DFT results

Calculations on tetragonal GaNi₂LaGe in P4/nmm with DFT-r2SCAN yield a DOS at E_F of 0.80 per eV per atom.
With DFT-r2SCAN, we obtain for monoclinic Sc₆TeSe₅ in C2/m a DOS at E_F of 0.57 per eV per atom.
Calculations on rhombohedral Pb₂SrBr₆ in R3̄m with r²SCAN+rVV10 yield an electron density-of-states effective mass of 0.68 m_e, a 300 K effective density of conduction-band states N_C of 1.4e+19 cm⁻³, an energy difference between the first and second conduction bands of 0.12 eV, a m_h* of 2.0 m_e, a m*_DOS,h of 3.4 m_e and a 300 K effective density of valence-band states N_V of 1.6e+20 cm⁻³.
With DFT-r2SCAN, we obtain for rhombohedral SnGa₆In₈ in R3̄ a bare plasma frequency ω_pl of 5.68 eV, an RMS Fermi velocity of 8.16 ×10⁵ m/s, a figure of merit ρ_0λ of 13.5 ×10⁻¹⁶ Ω m², an ω_p,min of 5.44 eV, a Drude plasma energy (maximum over directions) of 6.12 eV and a figure of merit ρλ along the optimal transport axis of 12.0 ×10⁻¹⁶ Ω m².
Calculations on tetragonal MgSb₂O₆ in P4₂/mnm with DFT-r2SCAN yield an absolute value of the nuclear quadrupole coupling constant of antimony of 57.6 MHz and a highest zero-field quadrupole resonance frequency of the Sb nuclei of 17.1 MHz.
With r²SCAN+rVV10 shifted to the HSE06 gap, we obtain for monoclinic TaBiBa₂S₆ in C2/m an index of refraction along b at a wavelength of 589 nm of 3.98, a refractive index n in the crystallographic c direction at λ = 589 nm of 4.17 and a refractive index along a* (λ = 589 nm) of 4.69.
With r²SCAN+rVV10, we obtain for tetragonal SnCdTl₂S₄ in I4̄2m a centre of gravity of the occupied Sn 5s states with respect to the top of the valence band of -8.61 eV, a number of electrons in occupied 5p states per Sn atom of 2.0, a number of electrons in occupied 3p states per S atom of 4.7 and a centre of gravity of the occupied S 3p states with respect to the top of the valence band of -2.47 eV.
With DFT-HSE06, we obtain for TlAl2Br8 in C2/m a theoretical direct gap E_g^dir of 1.32 eV.
With r²SCAN + spin-orbit coupling, we obtain for cubic MnZn₃S₄ in P4̄3m a magneto-crystalline anisotropy energy density K_MCA of 0.032 MJ/m³ and a magnetic anisotropy energy (MAE) of 0.032 meV per magnetic atom.
With r²SCAN+U, we obtain for tetragonal FeGeMoO₆ in P4₂nm a hole eff. mass (ab plane) of 4.0 m_e and a m*_h,∥c of 48 m_e.
With DFT-r2SCAN, we obtain for tetragonal Ga₂ZnSc in P4/mmm a C_abs/V of a small sphere in water (400–700 nm) of 9.6 μm²/μm³ and a C_abs/V of a small sphere in water (700–1350 nm) of 4.4 μm²/μm³.
With DFT-r2SCAN, we obtain for tetragonal AlW₂Ge₃ in P4mm an average interband ε₂ between 800 and 2500 nm of 13.
Calculations on tetragonal InBiRb₂Te₄ in I4̄2m with r²SCAN+rVV10 yield a conduction-band effective mass of 0.44 m_e.
With DFT-r2SCAN, we obtain for monoclinic TiY₂Li₃S₆ in C2/m a conduction-band effective mass of 1.00 m_e.
With DFT-r2SCAN, we obtain for tetragonal Zn₄CuRh₃ in I4/mmm a reflectance at 450 nm of 50 %, a reflectance at 550 nm of 57 %, a reflectance at 633 nm of 58 % and a reflectance at 650 nm of 59 %.
Calculations on Y3Pt2AuIn3 in P-62m with DFT-r2SCAN yield a D(E_F) with spin-orbit interaction of 0.42 per eV per atom.
Calculations on tetragonal AuFeMn₂N in P4/mmm with DFT-r2SCAN yield a volume scaling exponent of the magnetic moment of 0.54 and a hydrostatic bulk modulus of 161 GPa.
With DFT-HSE06, we obtain for rhombohedral PdNi₃Rb₂F₁₂ in R3̄m a largest unsigned sphere-projected magnetic moment among nickel sites of 1.74 μ_B.
With r²SCAN+U shifted to the HSE06 gap, we obtain for orthorhombic GaFeCsF₆ in Imma an E_onset (direct absorption, α = 1/μm) of 6.16 eV, a theoretical E_onset − E_g of 2.69 eV, an E_onset (direct absorption, α = 10/μm) of 6.37 eV, an α_dir(589 nm) of 0.00 per μm and a theoretical maximum power conversion efficiency of a 0.5 μm thick solar cell from direct absorption of 0.0 %.
With DFT-r2SCAN, we obtain for monoclinic Ga₂Cu₄YCaSr₄O₁₄ in C2 a main component V_zz of the EFG tensor at Ca of -1.22 ×10²¹ V/m², an EFG asymmetry parameter η at the Ca site of 0.08, an absolute value of the nuclear quadrupole coupling constant of calcium of 1.21 MHz, a highest zero-field quadrupole resonance frequency of the Ca nuclei of 0.259 MHz, a main component V_zz of the EFG tensor at Y of -5.18 ×10²¹ V/m² and an EFG asymmetry parameter η at the Y site of 0.12.
Calculations on tetragonal CdNaRbTe₂ in I4̄m2 with DFT-r2SCAN yield a r2SCAN E_g w/o SOC of 1.57 eV.
With DFT-r2SCAN, we obtain for Sr2RhPd3Ge4 in P-4m2 an elastic shear modulus of 28.4 GPa, a modulus of elasticity in tension of 77.3 GPa, a ν of 0.36, a theoretical density of 7.57 g cm⁻³, a hydrostatic bulk modulus of 93.3 GPa and an elastic anisotropy index Aᵁ of 2.2.
Calculations on monoclinic NICl in P2₁/c with r²SCAN+rVV10 yield a formation enthalpy of -0.15 eV/atom.
Calculations on hexagonal Zn₄PdZr in P6/mmm with DFT-r2SCAN yield an interband imaginary permittivity ε″ at 3 eV of 14 and an interband imaginary permittivity ε″ at 5 eV of 10.